{"formula": "CsKS3", "sg": "Pnma", "xc": "DFT-HSE06", "calculated energy gap [eV]": 2.35}